crystal & space group & case & method & remark & result \\
\hline
10-micron film of diamond-structure carbon containing 2 × 10¹⁵ dopants per cm³ & - & - & Quantum ESPRESSO (PBE) & - & reverse bias at breakdown 2110 V; electron drift speed at breakdown 1.72 10⁷ cm/s \\
ThRh & Pm-3m & (110) surface & r2SCAN+rVV10 & - & surface formation energy 1.08 J m-2 \\
MgAu8 & C2/m & - & r²SCAN & - & crystal density 16.89 g/cm³; energy above the convex hull of competing phases 22 meV atom⁻¹; E$_{coh}$ 3.40 eV/atom; total density of states (TDOS) at E$_F$ 0.28 per eV per atom \\
LaCuPb intermetallic & P6$_3$/mmc & - & r²SCAN & - & total magnetic moment per atom 0.00 μB/atom \\
BeGeCl4 & P21/m & - & r2SCAN+rVV10 & - & E$_{ST}$(h⁺) 0.66 eV; self-trapped hole (STH) level above E$_v$ 2.05 eV \\
lithium zinc oxide (Li$_2$ZnO$_2$) & P-4m2 & - & DD-r2SCANH with spin-orbit coupling & - & calculated E$_{gap}$ 6.02 eV \\
ZnO doped to 10^18.6 cm⁻³ with lithium, grown at 800 °C in 10^−1 bar of hydrogen with the anion chemical potential a fraction 1 of the way from the anion-poor to the anion-rich limit, and subsequently annealed at 750 °C & - & - & VASP (PBEsol with hybrid band edges) & hydrogen from H2 or its compound with the anion, whichever gives it the lower chemical potential & acceptor ionization energy 0.400 eV \\
Na8(O2)(PO4)2 & C2 & - & PBEsol & - & E$_f$ -1.97 eV/atom \\
iron tin antimonide (FeSnSb) & Fmmm & - & r²SCAN & - & atomic volume 20.0 Å³/atom \\
Ca2SnSe3 & Imm2 & - & r²SCAN & - & calculated lowest direct bandgap 1.61 eV \\
cesium magnesium chloride (Cs$_3$MgCl$_5$) & I4/mcm & - & r²SCAN & - & crystal density 3.13 g/cm³; energy above the convex hull of competing phases 3 meV atom⁻¹; E$_{coh}$ 3.40 eV/atom \\
titanium nitride (Ti$_4$N$_5$) & C2/m & - & r²SCAN & - & total density of states (TDOS) at E$_F$ 0.21 per eV per atom \\
ZnTe grown at 1000 °C (anion share 0.3) with P at a doping level of 10^18.8 cm⁻³ & - & - & HSE (33% exact exchange) defect energies in mass action & in holes, at the solubility limit & log10 doping limit (cm⁻³) 19.55 \\
3R-Lu$_2$CCl$_2$ & - & - & optB86b-vdW & - & calculated lowest direct bandgap 1.00 eV \\
SrAlSiH & P3m1 & - & r2SCAN+rVV10 & - & atomic volume 18.9 Å³/atom \\
SnO grown at 520 °C (anion share 1) with Li at a doping level of 10^18.7 cm⁻³ & - & - & VASP (PBEsol) & an upper limit & log₁₀ of the charge carried by compensating defects in e per cm³ 12 \\
Sr$_3$O(CO$_4$) & I4/mcm & - & r²SCAN & - & crystal density 5.06 g/cm³; energy above the convex hull of competing phases 71 meV atom⁻¹; E$_{coh}$ 5.64 eV/atom \\
glaserite-type Cs$_3$NaMo$_2$O$_8$ & - & - & DD-r2SCANH with spin-orbit coupling & - & offset of the lowest direct gap above the band gap computed with DD-r²SCANH 0.03 eV \\
Tl$_2$SiF$_6$ & Fm-3m & - & HSE06 & - & calculated E$_{gap}$ 6.12 eV \\
KBICl$_3$ & Cm & - & r2SCAN+rVV10 & - & calculated lowest direct bandgap 4.72 eV \\
Y$_2$O$_3$ with a vacant four-coordinated site next to tantalum and magnesium under Δμ(O) = −2 eV conditions & - & - & HSE06 & - & thermal ionisation energy of the first trapped electron 2.57 eV; lattice relaxation energy for the first electron 1.24 eV; defect correlation energy U 0.549 eV; binding energy 0.868 eV \\
rubidium thallium arsenide (Rb$_3$TlAs$_2$) & Ibam & - & r2SCAN+rVV10 & - & total magnetic moment per atom 0.00 μB/atom \\
GdPt3Ge & P4mm & (001) surface & RPBE & - & E$_{ads}$(C) from RPBE 3.68 eV \\
monazite-type PrPO$_4$ & - & - & HSE06 & 4f levels left out & calculated E$_{gap}$ 7.44 eV \\
1L-MoS$_2$ (+2 C, +2 H, −2 S), config. 298352 & - & - & our DFT code (PBEsol) & - & energy change from the start -0.12 eV \\
praseodymium phosphide (PrP$_5$) & P2$_1$/m & - & r²SCAN & 4f levels left out & calculated lowest direct bandgap 1.04 eV \\
beryllium tungsten nitride (BeWN$_2$) & P6$_3$mc & - & r²SCAN & - & E$_f$ -0.91 eV/atom \\
cesium actinium beryllium nitride (CsAcBe$_4$N$_4$) & P4/nbm & (001)-oriented surface, alt. termination & r2SCAN+rVV10 & may be polar & surface formation energy 0.95 J m-2 \\
barium arsenide (Ba$_3$As$_2$) & Cmcm & - & HSE06 & - & calculated E$_{gap}$ 0.07 eV \\
lithium magnesium telluride (Li$_4$MgTe$_3$) & Ibca & - & HSE06 & - & calculated lowest direct bandgap 3.37 eV \\
PbHfSe3 & Pnma & - & r2SCAN+rVV10 & - & atomic volume 26.7 Å³/atom \\
SnSe grown at 475 °C (anion share 1) with Na at a doping level of 10^19.45 cm⁻³ & - & - & VASP (PBEsol with hybrid band edges) & in holes, at the solubility limit & log10 doping limit (cm⁻³) 19.99 \\